First-principles data

At the optB86b-vdW level, Co2Ni2GeSi3 (space group Pm, no. 6) (under biaxial strain of -1% in the (001) plane) shows a density of states within about 0.2 eV of the Fermi energy of 0.365 states/eV per atom, a ΔE vs. the undeformed cell of 2.416 meV atom⁻¹ and an average in-plane stress (tensile positive) of -3.119 GPa.